HfTaTi2N4 (Pmmm, no. 47) was studied in GGA-PBEsol (remark: without LO-TO splitting), where its ω_max(Γ) equals 628 cm-1.
Within GGA-PBEsol, Cr3N2 (R-3m, no. 166) (remark: without LO-TO splitting) is found to have an ω_max(Γ) of 651 cm-1.
AuSbSn (F-43m, no. 216) was studied in r²SCAN (remark: without LO-TO splitting), where its ω_max(Γ) equals 90 cm-1.
Within GGA-PBEsol, In5N4P (R3m) (-2.25% uniaxial strain along [0001]) (remark: without LO-TO splitting) is found to have an ω_max(Γ) of 565 cm-1.
Ca2N2S (C2/c, no. 15) (+1.6% [010] uniaxial strain, lateral dimensions fixed) was studied in SevenNet-l3i5 (machine-learned potential) (remark: without LO-TO splitting), where its ω_max(Γ) equals 1664 cm-1.
In5AlP4As2 (P3m1, no. 156) (+2.4% biaxial (0001) strain at constant perpendicular cell length) was studied in PET-MAD-S 1.6 (machine-learned potential) (remark: without LO-TO splitting), where its ω_max(Γ) equals 408 cm-1.
Within GGA-PBEsol, Ga5AlP4Sb2 (Pmm2, no. 25) (remark: without LO-TO splitting) is found to have an ω_max(Γ) of 409 cm-1.
Within HSE, CaCu2 (Imma, no. 74) (remark: without LO-TO splitting) is found to have an ω_max(Γ) of 206 cm-1.